First-principles data

lanthanum bismuth oxide La3BiO7 in #63 / DD-r2SCANH with spin-orbit coupling / excess of the smallest direct bandgap over the fundamental bandgap at the DD-r2SCANH level 0.25 eV